1. ZnF$_2$ (110), ligand transfer F* + SOCl2 → Cl* + SOFCl, which hands Cl to a top Zn atom (originally bonded to 5 F), cell area 1.65 nm²: r²SCAN+rVV10 Bader charge of the reacting Zn atom in the activated complex 1.45 e, Bader charge of the reacting F atom in the activated complex -0.66 e, Bader charge of the reacting S atom in the activated complex 1.96 e, Bader charge of the reacting Cl atom in the activated complex -0.55 e
2. a-InGaZnO$_4$ surface with an areal OH density of 6.9 × 10¹⁴ cm⁻², reaction O-ZnMe* + H2O → O-Zn(OH)* + CH4 (co-reactant's ligand exchange; following O-H* + ZnMe2 → O-ZnMe* + CH4; the grafted Zn is bonded to two O of the surface), simulation cell of area 1.16 nm²: r²SCAN+rVV10 (remark: one patch of a glass that a learned potential made; charges from the smooth valence density) atoms-in-molecules (Bader) charge on the reacting zinc in the activated complex 1.21 e, atoms-in-molecules (Bader) charge on the reacting carbon in the activated complex -0.45 e, atoms-in-molecules (Bader) charge on the reacting oxygen in the activated complex -1.29 e, atoms-in-molecules (Bader) charge on the reacting hydrogen in the activated complex 0.40 e